Computed values

Tl2PuSe3 in P21/m
functional: r2SCAN+rVV10
formation energy relative to the convex hull: 23 meV/atom
cohesive energy of the solid: 3.79 eV atom⁻¹
mass density: 8.19 g/cm³
formation energy per atom including spin-orbit coupling: -1.004 eV atom⁻¹